RuH2(PF3)4* dissociation into RuH2(PF3)3* and PF3* on O-precovered Ru(0001) (7.5 O/nm²), 1.59 nm² cell by optB88-vdW//rev-vdW-DF2 (remark: the same calculation in rev-vdW-DF2 missed its lab check on clean surfaces' barriers; an adsorbed state may be short-lived; it may split as it lands; an earlier saddle may be higher; further bonds break past the saddle) → activation barrier relative to the adsorbed reactant 0.21 eV
hydroxylated wurtzite ZnO(0001) surface with 5.6 OH per nm² in bridge sites, surface O atom (bonded to H and Zn; accepting 2 H bonds from O; 0.6 Å above the adsorbate-free surface's top heavy atom) beside intact adsorbed HCOOH, coverage 0.92 per nm² by r2SCAN+rVV10 (remark: the slab has an unscreened polarization field; at best metastable, as a reacted form is lower; a bond of the surface opens) → O-H bond distance 0.96 angstrom, O-Zn bond distance 1.97 angstrom, closest H···acceptor contact distance in hydrogen bonds received from O–H groups 1.67 angstrom
slab of orthorhombic Hf0.5Zr0.5O2 between the (001) faces of two tungsten electrodes, with a further 6.0 O atoms per square nanometre, W atom (bonded to 1 O at 1.95 Å, 1 N at 2.08 Å and 6 W at 2.72 to 3.32 Å; bonded to the added N; in the electrode's outer plane that the polarization points away from) at N on O's site (1.3 Å outside the electrode's outer plane that the polarization points away from) in a stack by LAK ΔSCF on r2SCAN geometries (remark: atoms' shifts narrowly missed their lab check; one small model of the interface; the stack has a lower, rebuilt form) → change in the same atom's W 4f binding energy on introducing the defect -0.09 eV
amorphous In-Ga-Zn oxide (In:Ga:Zn = 10:1:1), O atom (bonded to 2 In and 1 Zn; 2.78 Å from the defect) at an O vacancy holding two H (charge 0; as two H on metals; the missing O was bonded to 2 Ga and 1 Zn; nearest metals Ga at 1.6 Å, Ga at 2.1 Å, Zn at 2.1 Å, Ga at 3.2 Å and In at 3.5 Å) by r²SCAN (remark: not checked against measurements; a learned potential made the glass; includes a lasting rearrangement of the glass; with the core hole its sign may differ) → O 1s binding energy shift in the initial-state approximation, relative to the O mean in the pristine film -0.37 eV, initial-state O 1s core-level binding energy shift relative to the same atom in the defect-free structure 0.40 eV
an adlayer of atomic N on Si/Ti-terminated Ti5Si3(0001), 1.44 nm² cell by RPBE//rev-vdW-DF2 (remark: not checked against measurements; the surface itself rearranges) → E_form per adsorbate (mean, 8.3 nm⁻², N2(g) reference) -1.52 eV, E_form per adsorbate (mean, 18.8 nm⁻², N2(g) reference) -0.91 eV
cubic RhAl (Pm-3m, No. 221), iodine trapped by the rhodium vacancy, I next to 8 Al and 6 Rh by r²SCAN → QTAIM atomic charge q(I) -0.98 e, QTAIM atomic basin volume of I 23.2 Å^3
cubic ZrN (Fm-3m, No. 225), vacancy-mediated Sc diffusion, on Zr's site, paired with a vacancy of Zr by r²SCAN (remark: not checked against measurements) → solute–vacancy binding energy (positive = attractive) 0.01 eV
HfSSe on HfSe2 with the S plane at the interface (S-Hf-Se upward), sliding from AbC AcB to AbC BaC stacking, sites lettered from the bottom, anions in capitals, strained to a common lattice by optB86b-vdW (remark: not checked against measurements) → lattice constant 3.698 angstrom, shift in the vacuum electrostatic potential step, Δ(V_above − V_below) -94.5 mV, switchable 2D sheet polarization (half the size of the change in dipole per area normal to the plane) 0.419 pC/m
the gas-phase dissociative electron attachment e⁻ + Nb(SiMe3)F4 → Nb(SiMe3)F3 + F⁻ by B2GP-PLYP-D3(BJ)//ωB97X-D3(BJ) (remark: not checked against measurements) → thermochemical onset at 0 K 2.03 eV
2H-MoTe2 (P63/mmc) with Os on 4.17% of the Mo sites (5.4×10²⁰ cm⁻³), bulk layered crystal, periodic array of neutral dopants, at the undoped r2SCAN+rVV10 lattice, site symmetry mm2, no spin-orbit coupling by HSE06 on r2SCAN+rVV10 geometries (remark: not checked against measurements) → valence-band shift ΔEv relative to the undoped crystal, aligned at the host cores -0.065 eV, band-unfolding weight of the VBM state 86 %, percentage contribution of osmium to the valence band maximum (VBM) 2.6 %, ΔEC on doping (host-core aligned) 0.002 eV, fraction of spectral weight preserved at the conduction band edge 77 %, projection of the CBM state onto Os 4.9 %
surface obtained by adding 3.4 HBr units per nm² to clean Si(100) with p(2×2) dimer buckling, recoil ejection of H from the surface, kick along the outward normal to the H atom, which has 1 H-Si bond to the surface and lies 0.62 Å below the highest atom, 1.18 nm² cell at 0 K, one trajectory after a recoil of 3.719 eV by r2SCAN molecular dynamics → ΔE_pot(t = 2.13 fs) 1.13 eV, ΔE_pot(t = 4.96 fs) 2.54 eV, ΔE_pot(t = 9.25 fs) 3.15 eV, ΔE_pot(t = 15.35 fs) 3.39 eV
gaseous HfI(NMe2), name: (dimethylamido)iodohafnium by G0W0@ωB97X-D3(BJ)//ωB97X-D3(BJ) (remark: not checked against measurements) → binding energy of occupied level 13 counted down from the HOMO, degenerate levels counted once 27.7 eV
cubic SiC (F-43m, No. 216), under a constant hydrostatic tension of 2 GPa, in tension along [100], other stresses relaxed, stress and strain counted from the hydrostatic state by r²SCAN → ΔH at tensile strain ε = 30% 983.5 meV/atom, ΔH at tensile strain ε = 32.5% 1132.1 meV/atom, ΔH at tensile strain ε = 35% 1283.5 meV/atom, ΔH at tensile strain ε = 37.5% 1434.7 meV/atom, ΔH at tensile strain ε = 40% 1582.8 meV/atom
Si2H6* + Cl* → SiH3SiH2* + HCl* on CoSi2(111) (Si termination, precovered with 9.0 Cl per nm²), 1.12 nm² cell by harmonic transition-state theory on r2SCAN+rVV10//rev-vdW-DF2 (remark: the same calculation in rev-vdW-DF2 missed its lab check on clean surfaces' barriers; the surface itself rearranges; the layer rearranges into a higher form than its reference, and a lower one may exist; an adsorbed state may be short-lived; the barrier may be too high, as the path starts above the reactants' lowest state; may include a further rebuilding of the surface) → log10(k_rev/s⁻¹) at 300 °C, per site at unit coverages -6.3
a shorted capacitor of wurtzite Al0.67Sc0.33N (0001) between W(110) electrodes, 8 cation planes thick, ordered alloy with zigzag chains of the rarer cation, bcc W strained to fit the film, abrupt single-domain model, with 1/3 N added for each outermost cation at its top interface, polarized away from the top interface, planes counted from the interface that the polarization points away from by r2SCAN+rVV10 (remark: not checked against measurements) → out-of-plane polar cation–anion displacement in cation layer 7 0.51 angstrom, out-of-plane polar cation–anion displacement in cation layer 8 0.54 angstrom
initially bare monoclinic WO3(001), after replacing 0.9 O per nm² by 2 Br each, 1.08 nm² cell by r2SCAN+rVV10 (remark: from a provisional projection) → mean ICOHP per Br-W bond, added Br with 1 W neighbors -4.31 eV, ICOBI-derived mean bond order of Br–W bonds formed by added Br having 1 W in the first coordination shell 0.84
H loss from adsorbed HCOOH to give COOH* and H* on Rh(111) after preadsorption of 1.3 C5H5 per nm², 1.57 nm² cell by optB88-vdW//rev-vdW-DF2 (remark: the same calculation in rev-vdW-DF2 missed its lab check on clean surfaces' barriers) → activation barrier relative to the adsorbed reactant 0.37 eV, reverse barrier height, Eb,rev, from products at infinite separation on the surface 1.00 eV
SiFI2 adsorbed on Ni/Si-terminated NiSi(010) (axes b < a < c) by rev-vdW-DF2 → total net Bader charge summed over the adsorbate atoms -0.20 e, adsorption-induced work function shift Δφ for a surface area of 1.16 nm² per adsorbate -0.13 eV, highest harmonic wavenumber of the adsorbate 824 cm⁻¹
reaction H2* + O* → OH* + H* on Si-terminated Mo3Si(110) precovered with 14.8 O per nm², 1.35 nm² cell by RPBE//rev-vdW-DF2 (remark: the surface itself rearranges; the layer rearranges into a higher form than its reference, and a lower one may exist; the layer has a lower arrangement that the search missed) → reverse barrier height, Eb,rev, from products at infinite separation on the surface 2.85 eV
the aqueous cleavage of the Si-O bond of SiF-O at a corner of the prism Si6O9, on the edge between its two triangles, whose other corners bear H (a cluster model of SiO2) by HF2⁻, 3 further explicit waters, etchant at 1 mol/L, associative path by ωB97M-V/SMD//B3LYP-D4 (remark: this method missed its lab check; in ωB97M-V/SMD it lies below a neighboring minimum, so is no barrier from that side) → TS3 free energy referenced to the free reactants (H transfer, 25 °C) 6.6 kJ mol⁻¹
polar Pca2₁ phase of HfO2 with 6.25 cat.% La and compensating vacancies on 1.56% of O sites, (001) film at -1% biaxial strain, one quasi-random Hf30La2O63 cell, uniform polarization reversal through the tetragonal structure by LDA (remark: not checked against measurements; the tetragonal structure is distorted) → ferroelectric switching energy barrier 68.2 meV per formula unit, energy of the switched state referenced to the as-built state, dopants staying on the same sites 45.1 meV per formula unit, half the switched polarization along c 51.8 μC/cm²
GaP, vacancy–H defect pair (v_P–H_i), charge +1, spin 1/2, about Cs symmetry, nucleus: Ga with 3 P at 2.34 to 2.37 Å, with the most spin by DD-PBE0 on HSE06 geometries (remark: this charge is never the stable one) → site spin magnetisation (Voronoi-cell integration) 0.297 electrons
bare Pt(111), ordered monolayer of the amine C12H27N (R-NH2 → RNH2*, R = dodecyl) by BEEF-vdW on rev-vdW-DF2 geometries (remark: this kind of calculation missed its lab check) → energetically most favorable coverage on a per-molecule basis (out of 3.75, 4.28 and 5) 3.75 molecules/nm²
cubic PtAl (P213, No. 198), chemical (antisite) disorder, long-range order parameter 0.00, where 1 is ordered and 0 random, atoms at rest, averaged over directions by LDA + Kubo-Greenwood on PBEsol geometries (remark: not checked against measurements; the lattice partly rebuilt itself on relaxing; a cell changed shape, which a film might not allow; not fully relaxed) → ρ0 132 micro-ohm cm
third transition state in the aqueous oxidation of the Si-Si bond of SiH(OH)2-SiH3 (a cluster model of silicon) by peracetic acid with HF, 3 further explicit waters, etchant at 1 mol/L, its parts already together, multistep oxidation; at this point: 2 Si-O bonds form, Si-Si breaks and O-O breaks by B3LYP-D4/C-PCM → length of the Si–Si bond to the leaving group 2.442 angstrom, modulus of the imaginary frequency ωi 465 cm⁻¹, length of the forming Si–O bond 2.933 angstrom, angle between the incoming and leaving groups at the reaction center 99 °
amorphous indium gallium oxide with an atomic In:Ga ratio of 1:2, In atom (with a share of the trapped electrons; neighbours O at 2.15, 2.21, 2.28 and 2.63 Å; nearest metal In at 2.77 Å; 3.51 Å from the defect) at interstitial H (charge -1; as a hydroxyl; nearest metals Ga at 2.4 Å, Ga at 2.4 Å, Ga at 2.5 Å, Ga at 2.7 Å and In at 2.9 Å) by HSE06 on r2SCAN geometries (remark: such values missed their lab check, which had only other elements; a learned potential made the glass; metals trap two of the electrons, and in HSE06 such forms are almost never as stable as charge +1; includes a lasting rearrangement of the glass) → ¹¹⁵In C_Q -443 MHz, EFG tensor asymmetry 0.33
Al(CH3)3* on N(CH3)2-precovered Mo(110), 4.5 N(CH3)2 nm⁻², 1.12 nm² cell by RPBE//rev-vdW-DF2 (remark: a rough estimate, and no saddle) → energy barrier for the molecule to penetrate the adlayer, relative to the gas phase 2.62 eV
rhombohedral Ga2O3 (R-3c, No. 167), corundum-type structure, in tension along [2-1-10], other stresses relaxed by r²SCAN (remark: not checked against measurements; in r2SCAN an instability sets in before the peak) → engineering tensile strain at peak stress 12.1 %
wurtzite AlN alloyed with Mg and Hf at 8.33% and 8.33% of the cation sites, respectively, (0001) film at -3% biaxial strain, one quasi-random Al40Mg4Hf4N48 cell, uniform polarization reversal through the layered hexagonal structure by HSE06 on r2SCAN+rVV10 geometries (remark: not checked against measurements) → ferroelectric switching energy barrier 557.1 meV per formula unit
Mg-doped AlN in the planar-constrained layered hexagonal phase (18.8% cation substitution, compensating vacancies at 6.25% of N sites), stress-free, one quasi-random Al39Mg9N45 cell by PBEsol (remark: not checked against measurements) → energy difference from the wurtzite phase, E − E_wurtzite 62.8 meV per formula unit
bare C54-phase TiSi2(001), P atom (bonded to 3 Cl, and to Ti of the surface) of intact adsorbed PCl3, coverage 0.64 per nm² by r2SCAN+rVV10 (remark: the thin slab distorts; the surface is metastable, as it has a lower form; at best metastable, as a reacted form is lower) → minimum bond distance r_min(P–Cl) 2.07 angstrom, maximum P–Cl bond length 2.09 angstrom, phosphorus–titanium bond distance to the surface 2.45 angstrom, perpendicular height above the outermost heavy atom of the adsorbate-free substrate 2.4 angstrom
cubic Cu (Fm-3m, No. 225), palladium as a solute on the (111) face, unreconstructed, with the B step (close-packed, with a triangular microfacet), on the vicinal (332) surface with terraces 11.7 Å wide, one Pd per 7.6 Å of step, with Pd in place of a top-layer Cu atom at the step's foot by PBEsol (remark: converged only to about 0.04 eV) → work-function shift Δφ with respect to the clean surface 0.03 eV